Computed values

Compound	System	Theory	Remark	ZPE(product) − ZPE(separated reactants) [eV]
(2×1) Si(100) with one hydrogen atom chemisorbed on each atom of the surface dimers	etch step (*Si)2(*SiH)SiH + HCl(g) → (*Si)2SiHCl + *SiH2 (HCl breaking the Si-Si dimer bond; doped with As; As in place of a subsurface Si, two bonds from the site), periodic slab with a lateral area of 1.18 nm²	r2SCAN+rVV10	a state is metallic, and so sensitive to the k-mesh; for very heavy doping, and the dopant's effect is uncertain by about 0.1 eV	0.07